DFT results

[GGA-PBEsol] polar orthorhombic HfO2 (S.G. 29, Pca21), 6.25% O site vacancies, uncompensated, Hf32O60 cell at its equilibrium lattice parameters (remark: not checked against measurements): bulk modulus (Voigt–Reuss–Hill average) = 196 GPa, isotropic aggregate shear modulus, (GV + GR)/2 = 107 GPa
[r²SCAN] Cu (Fm-3m), Si-F pair (Si on Cu's site and F on Cu's site), 108-site supercell, 3.97 Å apart, on lattice sites 3.57 Å apart, sharing no host neighbours: V_rel(pair) − ΣV_rel(isolated defects) = -0.2 Å^3, maximum host-atom displacement = 0.07 Å, q_Bader(Si) = 0.09 e, d_min(Si-Cu) = 2.49 Å, off-centre shift of silicon relative to its lattice site = 0.04 Å, q_Bader(F) = -0.75 e
[HSE06 on r2SCAN geometries] amorphous InGaZnO4 cooled from the melt at 3 K/ps, H atom (of a hydroxyl; nearest O at 0.969 and 2.08 Å; its O has Ga at 1.97 Å (which has 4 O), In at 2.19 Å (6 O)) at interstitial H (charge -1; as a hydroxyl; nearest metals Ga at 2.4 Å, Ga at 2.5 Å, Zn at 2.5 Å, Ga at 2.8 Å and In at 2.8 Å) (remark: such values missed their lab check, which had only other elements; a learned potential made the glass; the structure isn't a minimum in HSE06; metals trap two of the electrons, and in HSE06 such forms are almost never as stable as charge +1; includes a lasting rearrangement of the glass): ²H NMR quadrupolar coupling parameter C_Q = 0.284 MHz, η (EFG) = 0.04
[r2SCAN-D4//ωB97X-D3(BJ)] gaseous TeO2, name: tellurium dioxide (remark: this method's mean absolute error is over its lab check's limit): EA_adiab = 2.25 eV
[transition-state theory on rev-vdW-DF2//r2SCAN+rVV10] hydroxylated bixbyite In2O3(111), with 3.4 bridging OH per nm², reaction O-H* + ZnCl2 → O-ZnCl* + HCl (first ligand exchange), 1.78 nm² cell (remark: r2SCAN+rVV10 missed its lab check on barriers; the products lie above the transition state): common logarithm of the rate constant in s⁻¹ for the adsorbed reactant to cross the barrier at 100 °C = -9.0, common logarithm of the rate constant in s⁻¹ for the adsorbed reactant to cross the barrier at 200 °C = -4.1, common logarithm of the rate constant in s⁻¹ for the adsorbed reactant to cross the barrier at 300 °C = -0.9, common logarithm of the rate constant in s⁻¹ for the adsorbed reactant to cross the barrier at 400 °C = 1.3
[harmonic transition-state theory on rev-vdW-DF2] the reaction CHNH2* → CHNH* + H* on Si-terminated NiSi2(111) (remark: this method missed its lab check on barriers): log10(kf/s⁻¹) at 200 °C = 6.7, log10(kf/s⁻¹) at 300 °C = 7.7, log10(kf/s⁻¹) at 400 °C = 8.5, log10 of the reverse rate constant in s⁻¹ at 300 °C, per site at unit coverages = 6.9
[PBE0-D3(BJ)/SMD//B3LYP-D4] aqueous cleavage of the Ge-H bond of GeH(GeH3)2-H (a cluster model of germanium) by OH⁻ with N(CH3)4⁺, 3 additional explicit water molecules, 1 M preassociated etchant, direct pathway without adduct formation (remark: this method missed its lab check; no saddle was found, so a constrained structure stands in for it): free energy of TS1 (forming Ge-O, breaking Ge-H) relative to isolated reactants at 25 °C = 111.5 kJ/mol
[LAK] Ca3Ni4Ga4 (I-43m), r2SCAN structure: areal ballistic conductance for transport normal to the (001) plane = 0.313 ×10¹⁵ S/m², areal ballistic conductance for transport normal to the (110) plane = 0.335 ×10¹⁵ S/m², areal ballistic conductance for transport normal to the (111) plane = 0.350 ×10¹⁵ S/m²
[r2SCAN ΔSCF on r2SCAN+rVV10 geometries] Ru(0001), with a quarter layer of O in hcp hollows (2×2), C atom (in C4H12N2Si; bonded to 3 H and N; C-N 1.48 Å; one of 2 alike) of reacted SiH2(NMe2)2 (split into C4H12N2Si (on O and Ru) and 2 × H (on Ru)), coverage 0.99 per nm² (remark: not checked against measurements; other products may be lower): core-level C 1s binding-energy shift (relative to C bonded to 3 H and N in gaseous SiH2(NMe2)2, after adding the adsorbate-free surface's work function) = -0.89 eV, initial-state part of the C 1s shift (relative to C bonded to 3 H and N in gaseous SiH2(NMe2)2, after adding the adsorbate-free surface's work function) = 1.41 eV, final-state (screening) part of the C 1s shift (relative to C bonded to 3 H and N in gaseous SiH2(NMe2)2, after adding the adsorbate-free surface's work function) = -2.30 eV
[r²SCAN] Si dangling bond (backed by two O and one Si) with added F near the interface of SiO2 on Si(111), z = 1.4 Å into amorphous SiO2, with z = 0 at interface 1 (remark: one site in one model; shallow levels aren't counted; a lower structure may be missing): thermodynamically stable charge state across the entire band gap of Si = 0.00 e
[r2SCAN-D4//ωB97X-D3(BJ)] the gas-phase dissociative ionization e⁻ + Rh(acac)(C2H4) → Rh(acac) + C2H4⁺ + 2 e⁻, acac: acetylacetonato (remark: not checked against measurements; a ground state's spin is unsure): 0 K thermochemical limit for the reaction = 12.31 eV
[r2SCAN+rVV10//rev-vdW-DF2] dissociation of cyclo[CH2CH2CH2CHCHCH]* into chd* and H* on the W(110) surface, chd: 1,3-cyclohexadiene (remark: not checked against measurements): surface reaction energy ΔE, each adsorbate in its own cell = -0.64 eV
[B3LYP-D4/C-PCM with 12 explicit outer waters] [TiO(H2PO4)(H2O)4]+ in water, octahedral, singlet, ligand bound by 1 phosphoryl O, protonated at phosphoryl O ×2; ligand, in any protonation state: phosphate: dav(Ti–O_phosphoryl) = 1.977 Å, mean distance from titanium to its oxo oxygen atoms = 1.636 Å, mean Ti–O(H2O) bond length = 2.218 Å, hydrogen-bond number NHB (donor: solute, acceptor: outer waters) = 8, number of H-bonds accepted from outer-shell waters = 4
[ωB97M-V/SMD//B3LYP-D4] aqueous Si-N acid hydrolysis of Si(NH2)3-NHSi(OH)3 (SiN cluster model) with H3O⁺, plus 3 explicit H2O, etchant conc. 1 M, proceeding associatively (remark: this method missed its lab check): Gibbs free energy change at 25 °C from the separated reactants to transition state 4 (in which 3 H transfers occur) = -10.7 kJ/mol, free energy ΔG of the fourth reaction intermediate referenced to infinitely separated reactants (adduct, 25 °C) = -50.0 kJ/mol, ΔG‡ of TS5 measured from the separated reactants (H-transfer step, 25 °C) = -39.5 kJ/mol, Gibbs free energy of the fifth intermediate (adduct) relative to the separated reactants at 25 °C = -45.9 kJ/mol, Gibbs energy ΔG of transition state 6 (silicon–nitrogen bond cleavage) at 25 °C referenced to the reactants at infinite separation = -30.3 kJ/mol, Gibbs free energy of the product complex relative to the separated reactants at 25 °C = -133.6 kJ/mol
[LAK on r2SCAN geometries] amorphous 10:1:1 indium-gallium-zinc oxide, O atom (bonded to 3 In; 2.81 Å from the defect) at interstitial H (charge -1; as a hydroxyl; nearest metals In at 2.5 Å, In at 2.6 Å, In at 2.8 Å, In at 2.8 Å and Zn at 3.4 Å) (remark: such values missed their lab check; a learned potential made the glass; it may ionize in a larger cell; metals trap two of the electrons, and in HSE06 such forms are almost never as stable as charge +1): ¹⁷O NMR quadrupolar coupling parameter C_Q = 4.75 MHz
[rev-vdW-DF2//r2SCAN+rVV10] wurtzite CoO(0001) with 5.7 bridging OH per nm² (a model of cobalt's native oxide), pyridine adsorbed, 1.40 nm² cell (remark: not checked against measurements; includes a rearrangement of the surface; this method nearly closes the oxide's gap): ΔE_ads for the molecularly adsorbed state (negative = stable) = -1.07 eV
[r2SCAN+rVV10] slab model of the tetragonal ZrO2 (001) surface (P42/nmc, free-standing, 8 cation layers), Miller indices referred to a 3.6 × 3.6 × 5.2 Å cell, 2 H2O adsorbed per 26 Å² surface cell on each side (remark: not checked against measurements): ΔE_bulk of the parent phase relative to the m-phase (P21/c) = 60.9 meV per cation
[r2SCAN on r2SCAN+rVV10 geometries] dried amorphous SiO2, with strained, exposed Si and 1.4 free OH per nm², N atom (bonded to 3 Si, and to Si of the surface) of intact adsorbed trisilylamine, coverage 0.69 per nm² (remark: one small patch, and a learned potential made the glass; the surface is metastable, as it has a lower form; at best metastable, as a reacted form is lower): ground-state q_Bader(N) = -2.33 e, Bader charge on core-ionised N, counting the hole's positive charge = -1.77 e, adsorbate Bader electron gain in the core-hole state (overstates charge transfer) = 0.15
[rev-vdW-DF2] N on Se's site beside N on Se's site in the same plane in free-standing monolayer 2H-WSe2 (remark: not checked against measurements): pairing energy for neutral defects (> 0 is attractive) = 0.29 eV
[rev-vdW-DF2] gaseous Zr(C9H18NO)3(NMe2) (C9H18NO has SMILES CC(C)(C)N=C([O-])C(C)(C)C), from the crystal with space group P21/c, 4 formula units per primitive cell, an ordered model of a disordered crystal: dipole moment = 5.86 D, ⟨Zr–O⟩ = 2.107 Å, ⟨Zr–N⟩ = 2.249 Å
[r²SCAN] IrSi (Pnma), freestanding [010]-oriented nanowire, 0.47 nm in diameter,, 4-atom Ir2Si2 repeat unit: fractional coordination loss 1 − ⟨Z⟩/Z_bulk of the ideal cut (neighbors within 2.89 Å) = 50 %, undercoordinated atom fraction (as cut, before relaxation) = 100 %
[ωB97X-D3(BJ)] gas-phase reaction Hf(CH3O)3Cp + Si(O)(OSiH3)2 → Hf(OSi(OCH3)(OSiH3)2)(CH3O)2Cp, second reactant: a molecular model of a silanone, which is an Si=O; surface modeled: silica: change in entropy from reactants to products at 298 K and 1 bar = -213.8 J/(mol K), ΔZPE of reaction = 9.9 kJ/mol
[r2SCAN+rVV10+SOC] single Cl atom adsorbed on free-standing puckered SnSe monolayer (remark: such values missed their lab check): (+/-) defect level above the top of the valence band = 0.26 eV, (+/-) defect level below the bottom of the conduction band = 1.04 eV, position of the +1/-1 defect transition level relative to E_vac = -4.38 eV
[HSE] V_O near the a-Al2O3/a-InGaZn4O7 interface, 2.1 Å into the amorphous Al2O3 from interface 2, total charge +1, reaction: H in the O vacancy → the vacancy + H on a nearby anion (remark: one path at one site in one model; not checked against measurements): reverse energy barrier = 1.20 eV
[ωB97M-V//ωB97X-D3(BJ)] TiOBr → TiO + Br (gas phase) (remark: not checked against measurements): D_0 = 4.01 eV
[PBE0-D3(BJ)//ωB97X-D3(BJ)] gaseous InI, name: indium monoiodide (remark: not checked against measurements; probably a little low, as the bonds to iodine come out too short): E(neutral) − E(anion) with both at the neutral equilibrium geometry = 0.56 eV, anion VDE = 0.72 eV
[r²SCAN] amorphous In-Zn oxide (In:Zn = 1:2), H atom (of a hydroxyl; nearest O at 0.986 and 1.85 Å; its O has Zn at 1.98 Å (which has 4 O), Zn at 2.10 Å (5 O), Zn at 2.14 Å (5 O)) at interstitial H (charge -1; as a hydroxyl; nearest metals Zn at 2.3 Å, Zn at 2.6 Å, Zn at 2.6 Å, Zn at 2.6 Å and Zn at 2.7 Å) (remark: such values missed their lab check, which had only other elements; a learned potential made the glass; it may ionize in a larger cell; metals trap two of the electrons, and in HSE06 such forms are almost never as stable as charge +1): ²H NMR quadrupolar coupling parameter C_Q = 0.233 MHz, η (EFG) = 0.03
[harmonic transition-state theory on optB88-vdW//rev-vdW-DF2] loss of one Cl atom from adsorbed SiH2Cl to the Mo(110) surface, leaving SiH2* and Cl* (remark: the same calculation in rev-vdW-DF2 missed its lab check on barriers; the saddle is mainly another motion than the bond's breaking): log10(kf/s⁻¹) at 200 °C = 7.7, log10(kf/s⁻¹) at 300 °C = 8.5, log10(kf/s⁻¹) at 400 °C = 9.0, log10 of the reverse rate constant in s⁻¹ at 300 °C, per site at unit coverages = 0.3
[GGA-PBEsol] Zn17Y2 (R-3m), r²SCAN geometry: areal ballistic conductance for transport normal to the (0001) plane = 0.390 ×10¹⁵ S/m², areal ballistic conductance for transport normal to the (10-10) plane = 0.382 ×10¹⁵ S/m², areal ballistic conductance for transport normal to the (11-20) plane = 0.377 ×10¹⁵ S/m², areal ballistic conductance for transport normal to the (10-11) plane = 0.389 ×10¹⁵ S/m²
[DD-r2SCAN] Si, vacancy adjacent to substitutional indium, total magnetic moment 2 μB for q = -1 and 1 μB for q = -2 (remark: it has rearranged away from the named sites; the spin is unsure; such values missed their lab check): ΔE_rel at q = -1, initial geometry q = -2 = 0.04 eV, Huang-Rhys parameter for charge state -1, from the relaxed geometry of charge state -2 = 1.7, ħΩ (charge -1, -1/-2 configuration coordinate) = 25 meV, ΔE_rel at q = -2, initial geometry q = -1 = 0.04 eV, Huang-Rhys parameter for charge state -2, from the relaxed geometry of charge state -1 = 1.6, ħΩ (charge -2, -1/-2 configuration coordinate) = 24 meV
[r²SCAN] O vacancy near the Al2O3/As-terminated In0.5Ga0.5As(001) interface, 1.8 Å into the amorphous Al2O3 from interface 1, the upper As-terminated (001) face of In0.5Ga0.5As against Al2O3, total charge +1, reaction: H in the O vacancy → the vacancy + H on a nearby anion (remark: one path at one site in one model; an end point may not be fully relaxed; more than one step, with one saddle converged; the path dips below its end; only H's modes are counted; not checked against measurements): ΔE_ZPE‡ (forward, H) = -0.117 eV, ZPE correction to Ea,fwd with D in place of H = -0.083 eV, zero-point energy correction to the reverse barrier for hydrogen = -0.154 eV, zero-point contribution to the barrier of the back reaction with deuterium = -0.109 eV, ZPE(final state) − ZPE(initial state), H isotope = 0.037 eV, ΔZPE of reaction for D = 0.026 eV
[LAK] alpha-Al11La3, crystal structure from r²SCAN, cell edges a, b, c in order of increasing length: areal ballistic conductance for transport normal to the (111) plane = 0.277 ×10¹⁵ S/m²